r²SCAN+rVV10 gives the reaction O-Zr(NEtMe)3* → O-Zr(NEtMe)(NMeCHMe)* + HNEtMe (hydrogen transfer between ligands; following O-H* + Zr(NEtMe)4 → O-Zr(NEtMe)3* + HNEtMe; the grafted Zr is bonded to one O and one OH of the surface) on α-cristobalite SiO2(101) slab with 4.9 single Si–OH groups per square nanometer of surface (1.63 nm² surface cell) (remark: charges from the smooth valence density) a net Bader charge of the reacting Zr at the TS of 2.43 e, a net Bader charge of the reacting C at the TS of 0.06 e, a net Bader charge of the reacting H at the TS of 0.30 e and a net Bader charge of the reacting N at the TS of -1.28 e.
r²SCAN+rVV10 gives the reaction O-Zr(NMe2)3* → O-ZrH(NMe2)2* + MeN=CH2 (β-hydride elimination; following O-H* + Zr(NMe2)4 → O-Zr(NMe2)3* + HNMe2; the grafted Zr is bonded to two O of the surface) on hydroxylated monoclinic ZrO2(-111), with 4.5 bridging OH per nm² (1.33 nm² cell) (remark: charges from the smooth valence density) a net Bader charge of the reacting Zr at the TS of 2.41 e, a net Bader charge of the reacting N at the TS of -1.33 e, a net Bader charge of the reacting C at the TS of 0.72 e and a net Bader charge of the reacting H at the TS of -0.55 e.